First-principles data

non-crystalline In–Ga–Zn oxide with [In]:[Ga]:[Zn] = 1:2:1, Ga atom (neighbours O at 1.85, 1.85 and 1.86 Å; nearest metal Zn at 3.05 Å; 1.82 Å from the defect) with the most spin in its sphere at an O vacancy (charge +1; the missing O was bonded to 1 In, 2 Ga and 1 Zn; nearest metals Ga at 1.8 Å, Zn at 2.3 Å, Ga at 2.4 Å, In at 2.5 Å and Ga at 3.6 Å) by HSE06 on r2SCAN geometries (remark: a learned potential made the glass; this form is never the stable one in HSE06) → s-channel spin population in the atom's projector augmented-wave sphere 0.108 electrons, spin-up minus spin-down p occupancy of the atom's PAW sphere 0.110 electrons, net spin of d character in the atom's projector augmented-wave sphere 0.009 electrons
F⁻-induced Si–Si bond scission in the silicon model cluster Si(OH)$_{3}$–SiH$_{2}$OH in water, 3 further explicit waters, etchant at 1 mol/L, associative path by ωB97M-V/C-PCM//B3LYP-D4 (remark: this method missed its lab check) → Gibbs free energy of the reactant complex relative to the separated reactants at 25 °C 0.6 kJ mol⁻¹, Gibbs free energy of the first transition state (Si-F bond formation) relative to the separated reactants at 25 °C 24.3 kJ mol⁻¹, G(first intermediate, adduct) − G(separated reactants) at 25 °C 14.4 kJ mol⁻¹, free energy of the second transition state (Si–Si bond breaking) with respect to the isolated reactants at 25 °C 44.9 kJ mol⁻¹, relative Gibbs energy ΔG of INT2 (bond cleaved, incoming group bound to the central atom, 25 °C, separated reactants as zero) 16.3 kJ mol⁻¹, Gibbs free energy of TS3 (H transfer) relative to the separated reactants at 25 °C 23.0 kJ mol⁻¹
clean Si(100)-p(2×2) with buckled dimers, band of the symmetric C-H stretch of CH3 bonded to N (the lower in wavenumber of 2 such; 3 modes per cell) at the reacting site after the step Hf(NEtMe)4 → Hf(NEtMe)3* + NEtMe*, 1.2 nm² cell by rev-vdW-DF2 (remark: the product may have lower forms) → harmonic band position averaged over modes with intensities as weights 2856 cm⁻¹
indium zinc oxide (amorphous, 1 In per 2 Zn), O atom (neighbours Zn at 1.99 Å (which has 4 O), Zn at 2.01 Å (4 O), In at 2.14 Å (5 O), In at 2.31 Å (6 O); 2.35 Å from the defect) at interstitial H (charge -1; as H on metal; nearest metals Zn at 1.5 Å, In at 2.2 Å, Zn at 2.5 Å, In at 2.6 Å and Zn at 2.8 Å) by HSE06 ΔSCF on r2SCAN geometries (remark: not checked against measurements; a learned potential made the glass; usually not the lowest form at this charge; includes a lasting rearrangement of the glass; without the cell's charged background, about 0.2 eV higher per unit of positive charge) → E$_{B}$(O 1s) − ⟨E$_{B}$(O 1s, defect-free film)⟩ -0.02 eV
oxygen vacancy with incorporated chlorine near the interface between amorphous Al$_{2}$O$_{3}$ and the amorphous In$_{3}$GaZn$_{2}$O$_{8}$ beneath it, 0.4 Å into the amorphous In3GaZn2O8 from interface 1 by HSE06 hybrid DFT (remark: one site in one model; a lower structure may be missing; not checked against measurements) → binding energy of Cl relative to a free Cl atom (positive if bound), Fermi level at the VBM of amorphous In$_{3}$GaZn$_{2}$O$_{8}$ 0.35 eV, binding energy E$_{b}$ referenced to an isolated Cl atom, positive for a bound state, for the Fermi level at the middle of the amorphous In$_{3}$GaZn$_{2}$O$_{8}$ band gap 1.49 eV, dissociation energy for release of a free Cl atom, E$_{F}$ = E$_{CBM}$ of a-In$_{3}$GaZn$_{2}$O$_{8}$ 2.62 eV
vacant O site in amorphous In–Ga–Zn oxide (In:Ga:Zn = 1:4:1), Fermi level at the conduction band minimum, against ½O2 by HSE06 (relaxed in HSE06) (remark: a learned potential made the glass; not checked against measurements) → SD over samples of the formation energy at the ground-state site, q = +2 0.34 eV, SD over samples of the formation energy at the ground-state site, q = 0 0.27 eV
RuAl(110) (clean surface), surface Al atom (bonded to 6 Ru and 2 Al, and to O of the adsorbate; 0.1 Å above the adsorbate-free surface's top heavy atom) beside intact adsorbed acetylacetone (enol), coverage 1.00 per nm² by RPBE ΔSCF on r2SCAN+rVV10 geometries (remark: its lab check passed, but had no case like this; its calibration, in a metal, may not carry over) → Al 2p3/2 binding energy (referenced to the Fermi level, calibrated to one measured line) 72.42 eV
H-transfer step from adsorbed CH$_{3}$C(CH$_{2}$)CH$_{3}$ to the Ru(10$\bar{1}$5) surface, CH$_{3}$C(CH$_{2}$)CH$_{3}$* → CH$_{3}$C(CH$_{2}$)CH$_{2}$* + H* by RPBE//rev-vdW-DF2 → activation barrier relative to the adsorbed reactant 0.16 eV, E$_{TS}$ − E(gas-phase reactant) -0.54 eV
reaction AlH(N(CH3)2)2* → Al(N(CH3)2)2* + H* on Al-terminated Al3Ti(110) by rev-vdW-DF2 → d$_{TS}$(Al-H), breaking bond 2.87 Å, ν‡ (magnitude of the imaginary frequency, fixed slab) 495 cm⁻¹, net QTAIM charge on the adsorbate in the transition state -1.47 e, ΔZPE‡ (forward) -0.08 eV
unimolecular gas-phase decomposition of TiF$_{2}$(OH) to TiF$_{2}$ + OH by CCSD(T)//ωB97X-D3(BJ) (remark: not checked against measurements) → 0 K bond dissociation energy 5.36 eV
Si-Si cleavage by OH⁻(aq) in SiGeSn modeled as the Si(SiH$_{3}$)(SnH$_{3}$)(OH)-SiH$_{3}$ cluster, 3 further explicit waters, etchant at 1 mol/L, associative path by r2SCAN-D4/SMD//B3LYP-D4 (remark: this method missed its lab check; in ωB97M-V/SMD it lies below a neighboring minimum, so is no barrier from that side) → free energy of the second transition state (Si–Si bond breaking) with respect to the isolated reactants at 25 °C 23.7 kJ mol⁻¹
a free-standing (011) film of 8 cation layers cut from polar orthorhombic (Pca21) Hf0.5Zr0.5O2, polar axis c, Hf and Zr in alternate planes, with 3 HCl taken up on each face per 37 Å² cell by r2SCAN+rVV10 (remark: not checked against measurements; it may have no barrier to the lower form; only metastable) → cation layer 7–8 spacing (numbering from the +P face) 1.875 Å